Compound  Symmetry  Case  Functional  Remark  Result
hafnium platinum silicide HfPtSi  P6_3mc  -  r2SCAN meta-GGA  doubtful  direction-averaged ω_p 2.164 eV; c-axis unscreened plasma energy 1.644 eV; (ρλ)_c 51.74 10⁻¹⁶ Ω m²
BaSrZn2SiGa  P3m1  -  r2SCAN meta-GGA  doubtful  direction-averaged ω_p 3.418 eV; Drude plasma frequency for light polarized in the basal plane 4.155 eV; c-axis unscreened plasma energy 0.712 eV; (ρλ)_c 114.2 10⁻¹⁶ Ω m²
Ba4Pt  Pm-3m  -  DFT (PBEsol)  -  direction-averaged ω_p 2.723 eV; orientation-averaged ρλ product 28.14 10⁻¹⁶ Ω m²; ν_VRH 0.262; longitudinal sound velocity v_l (polycrystalline) 2.603 km s⁻¹; polycrystalline transverse sound velocity 1.479 km s⁻¹; θ_D^el 134.3 K
TiAl5 intermetallic  C2/m  -  DFT (PBEsol)  doubtful  direction-averaged ω_p 5.139 eV
NiCuIn4 intermetallic  I422  -  DFT (PBEsol)  -  direction-averaged ω_p 7.199 eV; Drude plasma frequency for light polarized in the basal plane 7.342 eV; c-axis unscreened plasma energy 6.905 eV; orientation-averaged ρλ product 9.203 10⁻¹⁶ Ω m²; product of resistivity and electron mean free path in the ab plane 9.254 10⁻¹⁶ Ω m²; (ρλ)_c 9.102 10⁻¹⁶ Ω m²
IrAg3 intermetallic  Pm-3m  -  DFT (PBEsol)  -  direction-averaged ω_p 5.594 eV; orientation-averaged ρλ product 8.602 10⁻¹⁶ Ω m²
titanium palladium germanide TiPdGe  P6_3/mmc  -  r2SCAN meta-GGA  -  direction-averaged ω_p 4.871 eV; Drude plasma frequency for light polarized in the basal plane 3.245 eV; c-axis unscreened plasma energy 7.079 eV; orientation-averaged ρλ product 9.069 10⁻¹⁶ Ω m²; product of resistivity and electron mean free path in the ab plane 21.92 10⁻¹⁶ Ω m²; (ρλ)_c 4.175 10⁻¹⁶ Ω m²
ScGeO  P4/nmm  -  DFT (PBEsol)  -  direction-averaged ω_p 5.461 eV; Drude plasma frequency for light polarized in the basal plane 6.401 eV; c-axis unscreened plasma energy 2.743 eV; orientation-averaged ρλ product 10.97 10⁻¹⁶ Ω m²; product of resistivity and electron mean free path in the ab plane 8.217 10⁻¹⁶ Ω m²; (ρλ)_c 33.39 10⁻¹⁶ Ω m²
Al2Cu intermetallic  Pmmm  -  r2SCAN meta-GGA  doubtful  direction-averaged ω_p 8.738 eV; orientation-averaged ρλ product 8.277 10⁻¹⁶ Ω m²
gold germanide Au3Ge  Pm-3m  -  DFT (PBEsol)  -  direction-averaged ω_p 6.269 eV; orientation-averaged ρλ product 11.88 10⁻¹⁶ Ω m²; ν_VRH 0.472; longitudinal sound velocity v_l (polycrystalline) 3.039 km s⁻¹; polycrystalline transverse sound velocity 0.703 km s⁻¹; θ_D^el 92.38 K
LiNi  R-3m  -  r2SCAN meta-GGA  -  direction-averaged ω_p 4.301 eV; Drude plasma frequency for light polarized in the basal plane 5.207 eV; c-axis unscreened plasma energy 1.131 eV; orientation-averaged ρλ product 13.36 10⁻¹⁶ Ω m²; product of resistivity and electron mean free path in the ab plane 9.412 10⁻¹⁶ Ω m²; (ρλ)_c 82.50 10⁻¹⁶ Ω m²
AlB2-type TiB2  -  -  r2SCAN meta-GGA  doubtful  direction-averaged ω_p 3.700 eV; c-axis unscreened plasma energy 3.514 eV
calcium palladium silicide Ca2Pd2Si  Immm  lattice parameters set to La2Pd2Si values  r2SCAN meta-GGA  -  direction-averaged ω_p 4.545 eV; orientation-averaged ρλ product 16.07 10⁻¹⁶ Ω m²
SrAl5 intermetallic  F-43m  -  DFT (PBEsol)  -  direction-averaged ω_p 6.482 eV; orientation-averaged ρλ product 8.730 10⁻¹⁶ Ω m²
ZrMoW4  F-43m  -  DFT (PBEsol)  -  direction-averaged ω_p 3.426 eV; orientation-averaged ρλ product 11.33 10⁻¹⁶ Ω m²; ν_VRH 0.360; longitudinal sound velocity v_l (polycrystalline) 4.884 km s⁻¹; polycrystalline transverse sound velocity 2.285 km s⁻¹; θ_D^el 296.3 K
ZnGa2 intermetallic  Fm-3m  -  r2SCAN+rVV10  -  direction-averaged ω_p 9.215 eV; orientation-averaged ρλ product 8.103 10⁻¹⁶ Ω m²